First-principles data

[DFT (r2SCAN)] Pt [Fm-3m, #225], substitutional W on the Pt site at the (111) intrinsic stacking fault (remark: not checked against measurements): E_seg at the site nearest the fault plane, negative for binding = -0.058 eV
[binary-encounter-Bethe (BEB) theory on Hartree-Fock orbitals with an ωB97M-V threshold] gaseous Mo(iPrCp)H, name: hydrido(isopropylcyclopentadienyl)molybdenum (remark: not checked against measurements; Hartree-Fock's electronic state may differ from DFT's; a ground state's spin is unsure): kiz (Maxwellian, Te = 2 eV) = 1.3e-15 m³/s, kiz (Maxwellian, Te = 3 eV) = 7.7e-15 m³/s, kiz (Maxwellian, Te = 5 eV) = 4e-14 m³/s, kiz (Maxwellian, Te = 10 eV) = 1.8e-13 m³/s
[TASK] interstitial H near the interface of amorphous Al2O3 on amorphous In3GaZn2O8, 2.3 Å into the amorphous Al2O3 from interface 1, bonded to 1 O at charge +1, bonded to 1 Ga + 1 In at charge -1 (remark: one site in one model; one charge is only metastable; its depth differs with its charge; the same calculation in HSE06 missed its lab check): Et − Ev (+1/-1), a-In3GaZn2O8 = 2.47 eV
[PBE0-D3(BJ)//ωB97X-D3(BJ)] gaseous InMe(NMe2), name: (dimethylamido)(methyl)indium (remark: not checked against measurements): vertical ionization energy = 7.21 eV, adiabatic ionization energy (AIE) = 6.10 eV, VEA = 1.08 eV, adiabatic electron affinity Eea = 1.53 eV, vertical detachment energy of the anion = 1.76 eV
[PBE0-D3(BJ)//ωB97X-D3(BJ)] gas-phase DI process e⁻ + HfCl3(NH2) → 2e⁻ + HfCl3⁺ + NH2 (remark: not checked against measurements): thermochemical threshold at 0 K = 12.30 eV
[rev-vdW-DF2] step in which adsorbed CH2C(C)CH2 and adsorbed O react to give adsorbed CH2C(C)CH and adsorbed OH on Ru(10-11) (remark: this method missed its lab check): ΔE‡ from the separately adsorbed reactants = 1.59 eV
[rev-vdW-DF2] step in which adsorbed CH2CH(CH)O and adsorbed O react to give adsorbed CH2CH(C)O and adsorbed OH on Mo(111): transition-state C–H bond length for the bond being broken = 1.48 angstrom, forming H-O bond distance at the TS = 1.32 angstrom, ν‡ (magnitude of the imaginary frequency, fixed slab) = 1569 1/cm, q_Bader(ads) at the TS = -2.73 e, ΔE_ZPE‡ for the forward reaction = -0.14 eV
[rev-vdW-DF2 on r2SCAN+rVV10 geometries] single Ir atom on a freestanding h-BN sheet, one layer thick, with one N atom removed (remark: not checked against measurements; leaving the opening costs more): through-layer migration barrier for an atom landing on the upper face, relative to its landing site = 4.05 eV, bottom-to-top penetration barrier (Eb) from the as-landed adsorbed state = 4.05 eV
[DFT (r2SCAN)] RuSi [Pm-3m], free-standing 0.42 nm thick (111) film, 5 atomic layers, both faces Si-terminated, 300 K, current along [10-1] (remark: not checked against measurements): ballistic conductance normalised to width = 4.73 G₀/nm, Sharvin conductance per unit area = 0.871 ×10¹⁵ S/m², ballistic G/A as a fraction of the bulk value = 2.02, conductivity normalised by its bulk value at the same constant τ = 1.26
[r2SCAN with HSE06 band edges] cubic diamond (C), substitutional Ca atom, at the chemical-potential limit giving the lowest formation energy, Δμ(Ca) = -0.85 eV, Δμ(C) = 0.12 eV (elemental references) (remark: not converged with the cell's size; not checked against measurements): charge-state +1 formation energy (EF at the VB maximum) = 15.39 eV, charge-state 0 formation energy (EF at the VB maximum) = 17.10 eV, charge-state -1 formation energy (EF at the VB maximum) = 19.62 eV, charge-state -2 formation energy (EF at the VB maximum) = 23.58 eV, defect formation energy E^f for a mid-gap Fermi level = 16.97 eV
[r2SCAN molecular dynamics] clean Cu(111), one impact of a neutral 15 eV Ar atom, normal impact, aim point at in-plane distances of 0.71 and 1.90 Å from two outermost-layer Cu atoms, sample at 0 K, depths referenced to the topmost host atom, negative outward (remark: one trajectory, not a mean): ΔPE at 1.3 fs = -0.03 eV, ΔPE at 8.9 fs = -0.02 eV, ΔPE at 16.6 fs = 0.18 eV, ΔPE at 24.4 fs = 1.28 eV, ΔPE at 33.1 fs = 7.49 eV, ΔPE at 35.2 fs = 8.93 eV
[PBEsol at r2SCAN's lattice] diamond cubic Si [Fd-3m, #227], Zn–F complex (Zn_Si–F_i), defect charge +1, C1 point symmetry: bond length r(F–Si) at the defect centre (64-site cell, one-point Brillouin-zone sampling) = 1.662 angstrom
[RPBE on r2SCAN geometries] TaC [Fm-3m, #225], vacancy-mediated migration of Ni, C-site substitutional–vacancy pair, vacancy also on the C site (remark: not checked against measurements; activation energies built on it missed their lab check): Em (3D) = 2.56 eV, maximum saddle-point energy of the dopant-moving jumps, with the lowest dopant–vacancy pair as zero = 2.08 eV
[DFT (r2SCAN)] silicon dangling bond with two silicon back bonds and one oxygen back bond near the interface of lanthanum-doped HfO2 on SiO2/Si(001), 0.5 Å into the Si from interface 1, the upper (001) face of Si against SiO2, total charge 0, reaction: Si• + H2 → Si-H + H (remark: one path at one site in one model; the released atom ends up bonded, not free; may include a change elsewhere in the stack; only H's modes are counted; the same calculation in HSE06 missed its lab check): ZPE(TS) − ZPE(initial state), H isotope = -0.122 eV, zero-point energy contribution to the forward reaction barrier for deuterium = -0.086 eV, ΔZPE of the reverse barrier with hydrogen = -0.230 eV, zero-point shift of the backward barrier, ²H = -0.163 eV, ZPE correction to the reaction energy (H) = 0.108 eV, ZPE correction to ΔE_rxn with D in place of H = 0.077 eV
[transition-state theory on r2SCAN+rVV10] TiN (100), bare, reaction RuCp2 → C10H9Ru* + H* (by C-H scission, on the surface's metal atoms; RuCp2 = bis(cyclopentadienyl)ruthenium) at a full inhibitor layer of pyridine (bound by pyridine → C5H4N* + ½ H2; 4.5 per nm²), less one molecule per cell,, 1.78 nm² supercell, gas pressure 10 Pa (remark: not checked against measurements; a higher saddle may lie on the way; from a constrained structure, not a true saddle; other bonds change too; the inhibitors move aside, over an unknown barrier; with estimated vibrations): Arrhenius parameter Ea for the rate constant from the adsorbed state at 250 °C = 3.15 eV, log10(ν / s⁻¹) of the reaction out of the adsorbed state at 250 °C = 12.8, log10 of the forward rate constant from the adsorbed state (s⁻¹) at 250 °C = -17.6, log10 of the rate constant of the reverse reaction in s⁻¹ at 250 °C = -2.0, log10 of the reaction probability per impingement at T = 250 °C = -29.2
[HSE06 on r2SCAN geometries] amorphous phase of In-Ga-Zn-O with 1:3:2 cation stoichiometry, O atom (bonded to 3 Ga at 1.84 to 2.08 Å), pristine, quenched model 7 (remark: such values missed their lab check; a learned potential made the glass): oxygen-17 quadrupolar coupling C_Q = 5.29 MHz
[DFT (r2SCAN)] calcium-doped ZrO2 in the polar Pca2_1 phase, Ca on 3.12% of cation sites with compensating V_O on 1.56% of O sites, (111) thin film, in-plane biaxial strain -3%, one Zr31CaO63 quasirandom supercell, homogeneous ferroelectric switching along the Pbcm path in which O²⁻ penetrates the cation planes (remark: the same calculation in r2SCAN+rVV10 missed its lab check; real films switch at far lower fields): Ec,int from the path's maximum slope, forward direction = 13.2 MV/cm, intrinsic switching field from the maximum slope of the energy path, backward = 15.6 MV/cm
[HSE06 on r2SCAN geometries] InGaZnO4 with an amorphous structure, O atom (bonded to 1 In and 2 Ga; 2.47 Å from the defect) at an O vacancy holding two H (charge 0; as two H on metals; the missing O was bonded to 2 Ga and 1 Zn; nearest metals Ga at 1.7 Å, Ga at 1.9 Å, Zn at 2.0 Å, Zn at 3.8 Å and In at 3.9 Å) (remark: such values missed their lab check; a learned potential made the glass): oxygen-17 quadrupolar coupling C_Q = 7.08 MHz
[PBEsol on HSE06 geometries] ordered Hf0.5Zr0.5O2 [Pc, #7], N incorporated on the O sublattice, polar orthorhombic phase, Hf and Zr in alternate (001) planes, charge +2, spin 1/2, on the O site with 2 Hf and 1 Zr at a mean 2.11 Å, about C1 symmetry, nucleus: Zr with 7 O at 2.02 to 2.45 Å, 3.25 Å from the atom with the most spin (remark: the isotropic part is numerically unsure by about 3 MHz; the isotropic part lacks core polarization): isotropic hyperfine parameter a for zirconium-91 = -15.0 MHz
[r2SCAN+rVV10] Si-doped layered hexagonal Al0.75Sc0.25N with charge-compensating cation vacancies (Si on 18.8%, vacancies on 6.25% of cation sites), layers held flat, stress-free, Al24Sc12Si9N48 SQS supercell, one configuration: V/N_cation = 20.74 Å3, lattice constant ratio (c/a) = 1.268
[HISS] N occupying the oxygen site in amorphous 1:1:4 In-Ga-Zn oxide, O site originally coordinated by Ga (1.82 Å) and two Zn (1.89, 1.92 Å), EF at the CBM, referenced to ½N2 and ½O2 (remark: a learned potential made the glass; not checked against measurements, and a related check on crystals missed; one site in one model): defect formation energy, q = +1 = 6.96 eV, defect formation energy, q = -1 = 4.44 eV
[r2SCAN+rVV10] free-standing (001) slab of polar orthorhombic (Pca21) ZrO2 with 4 cation layers, polar direction [001], H2O taken up on top and bottom (2 each per 27 Å² cell), faces identified by the polarization of the freshly cut slab (remark: not checked against measurements; the film left that phase as it relaxed, and what it became depends on the search): excess stress per surface in the direction of the 5.06 Å cell edge (positive values tensile) = -3.19 N/m, surface excess stress per side of the slab, at right angles to the 5.06 Å cell axis (negative if compressive) = -3.84 N/m, absolute off-diagonal in-plane component of the excess stress tensor per face, with one axis along the 5.06 Å cell edge = 0.02 N/m
[DFT-PBEsol] yttrium-doped ZrO2 in the polar Pca2_1 phase, Y on 12.5% of cation sites with compensating V_O on 3.12% of O sites, (111) film with εxx = εyy = +2% in the film plane, one quasirandom Zr28Y4O62 supercell, monodomain, index 1 for the long axis, index 3 for the polarization direction relative to fluorite (remark: not checked against measurements; the polar phase is strongly distorted; a more distorted form of the stress-free polar phase is lower; functionals disagree widely): e33 = -0.56 C/m²
[rev-vdW-DF2] MoOBr3 on the Mo/Si-terminated (110) surface of tetragonal MoSi2: Mo–O bond length in the adsorbate = 1.82 angstrom
[DFT-PBEsol] lone Rh adatom on an Au-doped Rh(111) surface (1/4 of top-layer sites substituted) (remark: functionals disagree on its spin; the added element's arrangement is assumed): shortest distance to an Rh atom at the transition state of the lowest-barrier hop = 2.32 angstrom, hTS of the easiest hop (zero at the clean surface's outermost atom) = 1.76 angstrom, Bader charge at the saddle point of the lowest-barrier hop = 0.08 e, absolute Hirshfeld spin moment of the adatom at the saddle point of the easiest hop = 0.53 μB
[DFT (r2SCAN)] amorphous In-Ga-Zn oxide (In:Ga:Zn = 5:1:6), Zn atom (bonded to 4 O; 3.56 Å from the defect) at an O vacancy holding one H (charge +1; as H on metal; the missing O was bonded to 1 In, 1 Ga and 2 Zn; nearest metals Zn at 1.9 Å, In at 2.0 Å, Ga at 2.9 Å, Zn at 3.5 Å and Zn at 3.6 Å) (remark: not checked against measurements; a learned potential made the glass; includes a lasting rearrangement of the glass; without the cell's charged background, about 0.2 eV higher per unit of positive charge; with the core hole its sign may differ): Zn 1s BE shift (initial state only) vs. mean Zn BE of the defect-free film = -0.03 eV, Zn 1s binding energy shift in the initial-state approximation, relative to the same atom without the defect = -0.03 eV
[TASK on r2SCAN geometries] β-Ga2O3 (C2/m) with Ti on 2.5% of the Ga sites (9.5×10²⁰ cm⁻³), periodic array of neutral dopants, site beside 6 O, at the undoped r2SCAN lattice, no spin-orbit coupling (remark: not checked against measurements): computed mean energy of the majority-spin Ti d level in the gap (above the valence band edge) = 3.93 eV, computed bottom of the majority-spin Ti d level in the gap (above the valence band edge) = 3.92 eV, computed top of the majority-spin Ti d level in the gap (above the valence band edge) = 3.93 eV, filling of the majority-spin Ti d level in the gap = 99 %, share on Ti of the majority-spin Ti d level in the gap = 89 %
[HSE06+rVV10 on r2SCAN+rVV10 geometries] single Al atom on free-standing ML 1H-MoSe2 with a pair of nearest-neighbour vacant Se columns (remark: not checked against measurements; a trap on the path costs more to leave; leaving the opening costs more): Eb for penetration through the sheet, from the landing site = 0.00 eV
[r2SCAN+rVV10] α-cristobalite SiO2(101) with 4.9 single silanols per nm², reaction O-SiH2I* + O3 → O-SiHI(OOOH)* (oxidant's insertion; following O-H* + SiH2I2 → O-SiH2I* + HI; the grafted Si is bonded to one O of the surface), 1.63 nm² cell (remark: not checked against measurements): E_ads before reaction (negative = bound) = -0.41 eV, energy change on going from the separated reactants to the product = -3.81 eV
[DFT (r2SCAN)] 180° DW on (31-40) in wurtzite-type ZnSe, an IDB* broken by a kink at every 3.5 cells, which steps forward by shifting these kinks along (remark: not checked against measurements): domain wall energy = 151.3 mJ/m², domain-wall migration barrier per unit area = 59.1 mJ/m², difference in polarization between the domains on either side of the wall = 115.3 μC/cm2
[DFT (LDA)] AA-stacked bilayer MoS2 (parallel, AbA AbA), -4% in-plane biaxial strain, sites labeled bottom to top, uppercase for anions and lowercase for cations (remark: not checked against measurements): total energy relative to the AbA BcB configuration = 57.26 meV per unit cell, interlayer distance between facing atomic planes = 3.673 angstrom
[ωB97M(2) with measured sublimation enthalpies and rev-vdW-DF2's formation energy of the solid] the reaction 2 Rh(acac)(CO)2(g) + 5 Al(CH3)3(g) → Rh2Al5(s) + 2 CH3CCC(CH3)O(g) + 13/2 C2H2(g) + 6 CO(g) + 17 H2(g), acac: acetylacetonate (remark: the same calculation in ωB97M-V missed its lab check): ΔH_rxn(298 K) = 22.00 eV